Simulation summary

Formula; Space group; Theory; Refractive index at 589 nm for light polarized at 15° to b; Principal refractive index at 589 nm (23° from a); Refractive index at 28° from [001] at a wavelength of 589 nm
As₆Cu₇O₂₄Pb₂; P1̄; r²SCAN shifted to the HSE06 gap; 1.95; 2.01; 2.05